Crystal & System & Functional & Remark & Common logarithm of the net per-site reaction rate in s⁻¹ at 150 °C, competition from other reactions ignored & Common logarithm of the net per-site reaction rate in s⁻¹ at 250 °C, competition from other reactions ignored & Common logarithm of the net per-site reaction rate in s⁻¹ at 350 °C, competition from other reactions ignored & Common logarithm of the net per-site reaction rate in s⁻¹ at 450 °C, competition from other reactions ignored \\
\hline
bare ruthenium(0001) & reaction C5H14NSi* + H2O → SiMe3(NMe2) + OH* at a full inhibitor layer of (dimethylamino)trimethylsilane (bound by SiMe3(NMe2) → SiC5H14N* + ½ H2; 1.9 per nm²), surface cell area 1.57 nm², p = 10 Pa & transition-state theory on r²SCAN+rVV10 & this method missed its lab check on layers' densities and losses; the loss may only thin the layer & -2.7 & -1.8 & -1.2 & -0.7 \\
amorphous SiO2 film surface with an areal OH density of 4.1/nm² & reaction O-H* + SiHCl3 → O-SiHCl2* + HCl, surface cell area 1.45 nm², p = 10 Pa & transition-state theory on ωB97M-V//r²SCAN+rVV10 & r2SCAN+rVV10 missed its lab check on sticking probabilities; one patch of a glass that a learned potential made; the adsorbed and transition states count from slightly different forms of the surface; the reference surface relaxed to a lower form; the slab has a lower form & -4.1 & -3.6 & -3.3 & -3.0 \\